DFT results

We ran PBEsol on Si3C [Imm2] (-4.5% biaxial strain in the (001) plane) (remark: without LO-TO splitting) and found that its highest optical phonon frequency at Γ is 745 1/cm.
We ran PBEsol on ordered AlAs0.5Sb0.5 [Pmm2, No. 25] (remark: without LO-TO splitting) and found that its highest optical phonon frequency at Γ is 358 1/cm.